1. cubic Y₂O₃, nearest-neighbor V_O–V_O pair, charge -1, spin 1/2, about C2 symmetry, nucleus: Y with 6 O at 2.24 to 2.38 Å, 3.95 Å from the atom with the most spin, mean of 2 alike: DD-PBE0 on HSE06 geometries (remark: hardly checked against measurements for such a metal; the orbital term is left out, and may be large; the isotropic part lacks core polarization) ⁸⁹Y Fermi contact coupling a_iso -3.40 MHz, anisotropic ⁸⁹Y hyperfine parameter b (A∥ = a + 2b) -1.11 MHz